DFT results

the gas-phase reaction BH2(NMe2) → BH2 + NMe2
functional: PBE0-D3(BJ)
remark: not checked against measurements
bond dissociation enthalpy at 298 K: 542.0 kJ mol⁻¹
entropy of reaction at 298 K and 1 bar: 184 J/(mol K)

the gas-phase reaction Se(vinyl)2 → Se(vinyl) + vinyl
functional: r2SCAN-D4//PBE0-D3(BJ)
remark: not checked against measurements
bond dissociation enthalpy at 298 K: 282.2 kJ mol⁻¹

gas-phase reaction NiBr → Ni + Br
functional: ωB97M-V//PBE0-D3(BJ)
remark: a ground state's spin is unsure
bond dissociation enthalpy at 298 K: 318.0 kJ mol⁻¹
Gibbs energy change on reaction at 298 K and 1 bar: 289 kJ mol⁻¹
Gibbs energy change on reaction at 500 K and 1 bar: 269 kJ mol⁻¹
Gibbs energy change on reaction at 700 K and 1 bar: 248 kJ mol⁻¹

the gas-phase reaction BiH2Et → BiH2 + Et
functional: ωB97M(2)//PBE0-D3(BJ)
remark: not checked against measurements
bond dissociation enthalpy at 298 K: 196.8 kJ mol⁻¹

gas-phase reaction Mn(allyl)2 → Mn(allyl) + allyl
functional: ωB97M-V//PBE0-D3(BJ)
remark: not checked against measurements; a ground state's spin is unsure
bond dissociation enthalpy at 298 K: 222.3 kJ mol⁻¹
Gibbs energy change on reaction at 298 K and 1 bar: 165 kJ mol⁻¹
Gibbs energy change on reaction at 500 K and 1 bar: 125 kJ mol⁻¹
Gibbs energy change on reaction at 700 K and 1 bar: 85 kJ mol⁻¹

gas-phase reaction AsMe2(NMe2) → AsMe2 + NMe2
functional: ωB97M-V//PBE0-D3(BJ)
remark: not checked against measurements
bond dissociation enthalpy at 298 K: 236.8 kJ mol⁻¹
Gibbs energy change on reaction at 298 K and 1 bar: 181 kJ mol⁻¹
Gibbs energy change on reaction at 500 K and 1 bar: 144 kJ mol⁻¹
Gibbs energy change on reaction at 700 K and 1 bar: 107 kJ mol⁻¹

gas-phase reaction WCl3(OH)3 → WCl2(OH)3 + Cl
functional: ωB97M-V//PBE0-D3(BJ)
bond dissociation enthalpy at 298 K: 223.5 kJ mol⁻¹
Gibbs energy change on reaction at 298 K and 1 bar: 181 kJ mol⁻¹
Gibbs energy change on reaction at 500 K and 1 bar: 152 kJ mol⁻¹
Gibbs energy change on reaction at 700 K and 1 bar: 123 kJ mol⁻¹

gas-phase reaction SiCl3(OiPr) → SiCl3 + OiPr
functional: CCSD(T)//PBE0-D3(BJ)
remark: not checked against measurements
bond dissociation enthalpy at 298 K: 506.5 kJ mol⁻¹

the gas-phase reaction GaMe2(NHtBu) → GaMe2 + NHtBu
functional: PBE0-D3(BJ)
remark: not checked against measurements
bond dissociation enthalpy at 298 K: 347.0 kJ mol⁻¹
entropy of reaction at 298 K and 1 bar: 192 J/(mol K)

gas-phase reaction ScCp2(SiMe3) → ScCp2 + SiMe3
functional: PBE0-D3(BJ)
remark: not checked against measurements
bond dissociation enthalpy at 298 K: 211.1 kJ mol⁻¹
entropy of reaction at 298 K and 1 bar: 190 J/(mol K)

gas-phase reaction AlMe2(OEt) → AlMe2 + OEt
functional: CCSD(T)//PBE0-D3(BJ)
remark: not checked against measurements
bond dissociation enthalpy at 298 K: 494.6 kJ mol⁻¹

gas-phase reaction MgCp(NHtBu) → MgCp + NHtBu
functional: ωB97M-V//PBE0-D3(BJ)
remark: not checked against measurements
bond dissociation enthalpy at 298 K: 331.2 kJ mol⁻¹
Gibbs energy change on reaction at 298 K and 1 bar: 283 kJ mol⁻¹
Gibbs energy change on reaction at 500 K and 1 bar: 247 kJ mol⁻¹
Gibbs energy change on reaction at 700 K and 1 bar: 211 kJ mol⁻¹

gas-phase reaction In(NMe2)2(OiPr) → In(NMe2)(OiPr) + NMe2
functional: PBE0-D3(BJ)
remark: not checked against measurements
bond dissociation enthalpy at 298 K: 202.5 kJ mol⁻¹
entropy of reaction at 298 K and 1 bar: 188 J/(mol K)

gas-phase reaction WF5(NEt2) → WF5 + NEt2
functional: ωB97M(2)//PBE0-D3(BJ)
remark: not checked against measurements
bond dissociation enthalpy at 298 K: 316.6 kJ mol⁻¹

gas-phase reaction MnBr → Mn + Br
functional: CCSD(T)//PBE0-D3(BJ)
bond dissociation enthalpy at 298 K: 279.3 kJ mol⁻¹

the gas-phase reaction SiCpCl3 → SiCpCl2 + Cl
functional: ωB97M(2)//PBE0-D3(BJ)
bond dissociation enthalpy at 298 K: 467.1 kJ mol⁻¹

gas-phase reaction LaCl2(SMe) → LaCl2 + SMe
functional: CCSD(T)//PBE0-D3(BJ)
remark: not checked against measurements
bond dissociation enthalpy at 298 K: 360.6 kJ mol⁻¹

gas-phase reaction Y(SH)3 → Y(SH)2 + SH
functional: PBE0-D3(BJ)
remark: not checked against measurements
bond dissociation enthalpy at 298 K: 392.6 kJ mol⁻¹
entropy of reaction at 298 K and 1 bar: 152 J/(mol K)

the gas-phase reaction InMe2(NEtMe) → InMe(NEtMe) + Me
functional: r2SCAN-D4//PBE0-D3(BJ)
remark: not checked against measurements
bond dissociation enthalpy at 298 K: 236.6 kJ mol⁻¹

the gas-phase reaction SnCl2(C2H4) → SnCl2 + C2H4
functional: PBE0-D3(BJ)
remark: not checked against measurements; a ligand is only loosely held
bond dissociation enthalpy at 298 K: 35.5 kJ mol⁻¹
entropy of reaction at 298 K and 1 bar: 125 J/(mol K)

gas-phase reaction As(tBu)Cl2 → AsCl2 + tBu
functional: CCSD(T)//PBE0-D3(BJ)
bond dissociation enthalpy at 298 K: 251.4 kJ mol⁻¹

gas-phase reaction Ga(tBu)Cl2 → GaCl2 + tBu
functional: r2SCAN-D4//PBE0-D3(BJ)
remark: not checked against measurements
bond dissociation enthalpy at 298 K: 242.3 kJ mol⁻¹

gas-phase reaction InCl2(dmp) → InCl2 + dmp, dmp: 3-dimethylaminopropyl
functional: ωB97M(2)//PBE0-D3(BJ)
remark: not checked against measurements
bond dissociation enthalpy at 298 K: 357.9 kJ mol⁻¹

gas-phase reaction Ge(dmp)2 → Ge(dmp) + dmp, dmp: 3-dimethylaminopropyl
functional: ωB97M-V//PBE0-D3(BJ)
remark: not checked against measurements
bond dissociation enthalpy at 298 K: 281.0 kJ mol⁻¹
Gibbs energy change on reaction at 298 K and 1 bar: 213 kJ mol⁻¹
Gibbs energy change on reaction at 500 K and 1 bar: 166 kJ mol⁻¹
Gibbs energy change on reaction at 700 K and 1 bar: 119 kJ mol⁻¹

gas-phase reaction AlMe2Cl(py) → AlMe2Cl + pyridine, py: pyridine
functional: r2SCAN-D4//PBE0-D3(BJ)
remark: this method missed its lab check
bond dissociation enthalpy at 298 K: 128.3 kJ mol⁻¹

the gas-phase reaction IrCp(CO)(thf) → IrCp(CO) + THF, thf: tetrahydrofuran
functional: ωB97M(2)//PBE0-D3(BJ)
remark: not checked against measurements; a ground state's spin is unsure
bond dissociation enthalpy at 298 K: 126.0 kJ mol⁻¹

gas-phase reaction SiHCl3 → SiHCl2 + Cl
functional: PBE0-D3(BJ)
bond dissociation enthalpy at 298 K: 449.8 kJ mol⁻¹
entropy of reaction at 298 K and 1 bar: 147 J/(mol K)

gas-phase reaction GaEt3(SMe2) → GaEt3 + Me2S
functional: ωB97M-V//PBE0-D3(BJ)
remark: this method missed its lab check
bond dissociation enthalpy at 298 K: 56.9 kJ mol⁻¹
Gibbs energy change on reaction at 298 K and 1 bar: 8 kJ mol⁻¹
Gibbs energy change on reaction at 500 K and 1 bar: -26 kJ mol⁻¹
Gibbs energy change on reaction at 700 K and 1 bar: -58 kJ mol⁻¹

gas-phase reaction NiCl2(OH2) → NiCl2 + H2O
functional: ωB97M-V//PBE0-D3(BJ)
remark: this method missed its lab check
bond dissociation enthalpy at 298 K: 77.3 kJ mol⁻¹
Gibbs energy change on reaction at 298 K and 1 bar: 44 kJ mol⁻¹
Gibbs energy change on reaction at 500 K and 1 bar: 21 kJ mol⁻¹
Gibbs energy change on reaction at 700 K and 1 bar: -1 kJ mol⁻¹

the gas-phase reaction WFCl5 → WCl5 + F
functional: PBE0-D3(BJ)
remark: spin-orbit coupling is treated only roughly
bond dissociation enthalpy at 298 K: 359.2 kJ mol⁻¹
entropy of reaction at 298 K and 1 bar: 147 J/(mol K)

gas-phase reaction CoCl2(PMe3) → CoCl2 + PMe3
functional: ωB97M(2)//PBE0-D3(BJ)
remark: this method missed its lab check; a ground state's spin is unsure
bond dissociation enthalpy at 298 K: 125.2 kJ mol⁻¹

the gas-phase reaction W(CO)5(SMe2) → W(CO)5 + Me2S
functional: ωB97M-V//PBE0-D3(BJ)
remark: this method missed its lab check
bond dissociation enthalpy at 298 K: 153.5 kJ mol⁻¹
Gibbs energy change on reaction at 298 K and 1 bar: 104 kJ mol⁻¹
Gibbs energy change on reaction at 500 K and 1 bar: 69 kJ mol⁻¹
Gibbs energy change on reaction at 700 K and 1 bar: 34 kJ mol⁻¹